Calculated properties

We ran DFT (r2SCAN) on polar orthorhombic (Pca21) Hf0.5Zr0.5O2 with Er on 6.25% of the cation sites and compensating vacancies on 1.56% of the O sites (clamped to the polar phase's (111) plane at -2% biaxial strain, in its own lowest orientation, one quasi-random Hf15Zr15Er2O63 cell) (remark: not checked against measurements) and found that its relative energy (polar Pca2_1 film = 0) is -0.6 meV per formula unit. When gaseous SePh2 (name: diphenylselenium) is calculated with PBE0-D3(BJ)//ωB97X-D3(BJ) (remark: not checked against measurements), the vertical IE is 7.52 eV and the ionization energy (adiabatic) is 7.36 eV. We ran DFT (r2SCAN) on an O atom (neighbours In at 2.14 Å (which has 4 O), In at 2.21 Å (3 O), In at 2.23 Å (5 O), In at 2.28 Å (6 O); 3.11 Å from the defect) at an O vacancy with one H 2.2 Å away (charge 0; as H on metal; the missing O was bonded to 2 In and 1 Ga; the metals nearest to the vacant site are In at 1.7 Å, Ga at 1.9 Å, In at 2.9 Å, Zn at 3.2 Å and In at 3.4 Å) in amorphous In-Ga-Zn oxide (In:Ga:Zn = 3:1:1) (remark: not checked against measurements; a learned potential made the glass; it may ionize in a larger cell; this form is never the stable one in HSE06) and found that its ¹⁷O a_iso is -44.2 MHz, its principal ¹⁷O hyperfine coupling constant of smallest magnitude is -39.7 MHz, its ¹⁷O hyperfine tensor eigenvalue of second-largest magnitude is -39.9 MHz and its principal ¹⁷O hyperfine coupling constant of largest magnitude is -52.9 MHz. We ran hybrid DFT (HSE06) on a calcium–silicon defect pair (Ca_Ga–Si_Ga) in β-gallium oxide (in its lowest form at each charge) (remark: the supercell may bias an open shell's anisotropy; not checked against measurements) and found that its ΔE_f (q = +1, E_F = E_VBM) at a hydrostatic volume change ΔV/V_0 = -1.5% is 142 meV, its ΔE_f (q = +1, E_F = E_VBM) at a hydrostatic volume change ΔV/V_0 = +1.5% is -151 meV, its E_form(ε_biax = -2%) − E_form(ε_biax = 0), (001) plane, q = +1, E_F = E_V is 322 meV, its E_form(ε_biax = +2%) − E_form(ε_biax = 0), (001) plane, q = +1, E_F = E_V is -267 meV, its ΔE_f (q = +1, E_F = E_VBM) at -1% strain under uniaxial stress along [100] is 51 meV and its ΔE_f (q = +1, E_F = E_VBM) at +1% strain under uniaxial stress along [100] is -50 meV. We ran r2SCAN+rVV10//rev-vdW-DF2 on the reaction SiH3CH3* → CH3* + SiH3* on Si-terminated tetragonal MoSi2(112) precovered with 4.0 N(CH3)2 per nm² (1.24 nm² cell) (remark: the same calculation in rev-vdW-DF2 missed its lab check on clean surfaces' barriers; the barrier may be too low, as DFT didn't follow the whole path) and found that its activation energy from the adsorbed reactant is 1.95 eV and its transition-state energy relative to the gas-phase reactant is 1.65 eV. When O-vacancy defect near the interface of an amorphous La2O3 film on amorphous SiO2 (1.2 Å into the amorphous SiO2 from interface 1, total charge 0, reaction: Si-Si + H2O → Si-OH + H-Si) is calculated with r2SCAN+rVV10 (remark: one path at one site in one model; a route with other bond changes is lower; the reactants have a lower arrangement; not checked against measurements), the E_TS − E_IS is 1.64 eV. We ran ωB97X-D3(BJ) on the TS of the oxidative addition MoCl4(g) + H2S(g) → MoH(SH)Cl4(g) (triplet path) and found that its absolute frequency of the imaginary mode is 287 1/cm, its internuclear distance R(Cl–S) of the additional bond between the two reactant fragments is 2.70 Å, its Mayer bond order of the extra chlorine–sulfur bond connecting the two reactant fragments is 0.32, its net charge of the first reactant fragment from Hirshfeld population analysis is -0.05 e and its excess of spin-up over spin-down electrons on the first reactant's atoms is 1.24. When Zn on Y's site in cubic Y2O3 (Ia-3) (charge 0, spin 1/2, on the Y site with 6 O at a mean 2.28 Å, about C1 symmetry, nucleus: Y with 6 O at 2.23 to 2.37 Å, 2.37 Å from the atom with the most spin) is calculated with hybrid DFT (HSE06) (remark: a lower, rearranged state exists; the isotropic part lacks core polarization), the ⁸⁹Y Fermi contact coupling a_iso is 5.17 MHz and the anisotropic ⁸⁹Y hyperfine parameter b (A∥ = a + 2b) is 0.20 MHz. When reacted SiH3(NiPr2) (split into C6H14NSi (on N and Si), H (on Si) and 2 × H (on N)) on bare β-Si3N4(0001) (coverage 0.67 per nm²) is calculated with r2SCAN on r2SCAN+rVV10 geometries (remark: the surface is metastable, as it has a lower form; other products may be lower), the adsorbate-induced vacuum level shift relative to the adsorbate-free surface is -0.65 eV. When HCOOH/Rh(111) precovered with hfac at a density of 1.3 nm⁻² (1.57 nm² cell, hfac: hexafluoroacetylacetonate) is calculated with r2SCAN+rVV10//rev-vdW-DF2 (remark: the same calculation in rev-vdW-DF2 missed its lab check on clean surfaces; the slab's lower magnetic state isn't used), the ΔE_ads (negative for stable adsorption) is -1.12 eV. We ran DFT (r2SCAN) on a beryllium interstitial defect (Be_i) in ditungsten carbide (P-31m) and found that its net Bader charge of beryllium is 1.15 e, its Be site moment, m(Be) is 0 μB, its relaxation volume is 6.2 Å3, its minimum Be-C distance is 1.84 Å and its minimum Be-W distance is 2.24 Å. We ran binary-encounter-Bethe (BEB) theory on Hartree-Fock orbitals with an ωB97M-V threshold on gaseous SrO (name: strontium monoxide) (remark: not checked against measurements) and found that its total electron impact ionisation cross-section at 8 eV is 0.959 Å². When a C atom (in C2H6Al; bonded to 3 H and Al; one of 2 alike) of the adsorbed product of the step O-H* + AlMe3 → O-AlMe2* + CH4 on hydroxyl-terminated hexagonal La2O3(0001) with a surface OH density of 10.0 nm⁻² (coverage 0.83 per nm²) is calculated with PBEsol ΔSCF on r2SCAN+rVV10 geometries (remark: not checked against measurements; one of several forms of this termination; the surface is metastable, as it has a lower form; the product may have lower forms; a little less sure, as it converged slowly), the C 1s binding energy shift relative to C bonded to 3 H and Al in gas-phase trimethylaluminum is -2.23 eV. We ran r2SCAN with a full core hole on an O atom (neighbours Zn at 1.93 Å (which has 4 O), Zn at 1.97 Å (4 O), Zn at 1.98 Å (4 O), Zn at 2.04 Å (4 O)) in amorphous In-Zn oxide (In:Zn = 1:5) (defect-free, quenched sample 3, 1 eV broadening, energy scale calibrated to ZnO's measured peak) (remark: such values missed their lab check; a learned potential made the glass) and found that its photon energy at which the O K-edge absorption cross section first reaches 0.25 Mb is 532.13 eV, its center of gravity of the O K-edge absorption from 528 to 548 eV is 538.53 eV, its energy position of peak 1 of 3 in the O K-edge X-ray absorption near-edge structure is 534.3 eV, its O K-edge absorption peak energy (2nd of 3 peaks) is 536.0 eV and its position of the 3rd of 3 oxygen K-edge X-ray absorption peaks is 537.5 eV. When HF2⁻ attack on Si(SiH3)3–Cl (molecular model of silicon after a halogen etch) in water with rupture of the Si–Cl bond (6 further explicit waters, etchant at 1 mol/L, associative path) is calculated with PBE0-D3(BJ)/SMD//B3LYP-D4 (remark: this method missed its lab check), the ΔG(separated reactants → reactant complex) at 25 °C is 27.3 kJ mol⁻¹, the Gibbs free energy of the intermediate (adduct) relative to the separated reactants at 25 °C is 4.1 kJ mol⁻¹ and the G_rel of the product complex (25 °C, reference: infinitely separated reactants) is -14.0 kJ mol⁻¹. We ran rev-vdW-DF2//r2SCAN+rVV10 on O/ZrN(100) with 14.3 O atoms nm⁻² adsorbed on the originally clean surface (0.84 nm² cell) (remark: a rebuilt layer, which a real surface needn't reach; the slab may be too thin) and found that its WF is 5.92 eV and its modification-induced work function change, ΔΦ is 3.19 eV.